Calculated properties

When the ligand transfer F* + HCOOH → HCOO* + HF, which hands HCOO to a top Ga atom (originally bonded to 3 F and 2 O) on fluorinated β-Ga2O3(010), with 11.6 F per nm² (1.37 nm² cell) is calculated with r2SCAN+rVV10 (remark: the product has a lower form; the surface is metastable, as it has a lower form), the length of the O–Ga bond formed in the reaction, in the product geometry is 1.88 angstrom.